Computed values

ordered Sn0.125Ge0.875 [Pmm2], under biaxial strain of -0.8% in the (001) plane / DFT-PBE / energy difference ΔE with respect to the unstrained lattice 1.517 meV/atom / average in-plane stress (tensile positive) -1.113 GPa
AlAsGaN [P3m1], under uniaxial strain of +3% in the [1-100] direction / DFT-PBEsol (remark: doubtful) / energy difference ΔE with respect to the unstrained lattice 3.995 meV/atom